Compound & Case & Theory & Remark & Electronic energy of the doublet relative to the quartet [eV] \\
\hline
gaseous NBr⁻ & quartet, in loosely held pieces, anion of: nitrogen monobromide & ωB97M-V//ωB97X-D3(BJ) & - & 0.33 \\
gaseous WH2Cl2⁻ & quartet, anion of: dichlorodihydridotungsten & r2SCAN-D4//ωB97X-D3(BJ) & the doublet is spin-contaminated, so the true gap may differ much & 0.37 \\
gaseous Ta(OMe)⁺ & quartet, cation of: methoxotantalum & ωB97M-V//ωB97X-D3(BJ) & the doublet is spin-contaminated, so the true gap may differ much; a ground state's spin is unsure & 0.04 \\
gaseous Nb(SH)2 & name: bis(sulfanyl)niobium & B2GP-PLYP-D3(BJ)//ωB97X-D3(BJ) & the doublet is spin-contaminated, so the true gap may differ much & 0.38 \\